DFT results

1. alpha-cristobalite SiO2 (101) surface carrying 4.9 × 10¹⁴ single silanols/cm², band of the bend of OH bonded to Si (mixed with the Si-O stretch of OH bonded to Si; motion of the slab's own bonds; the lower in wavenumber of 2 such; one mode per cell) at the reacting site before the step Zn-O-H* + Hf(NMe2)4 → Zn-O-Hf(NMe2)3* + HNMe2 (earlier: ZnMe2 binds at O-H and loses Me as CH4, then H2O replaces the grafted group's Me with OH, releasing CH4), A_cell = 1.6 nm²: DFT-PBEsol (remark: such values missed their lab check in r2SCAN+rVV10) harmonic wavenumber 981 cm⁻¹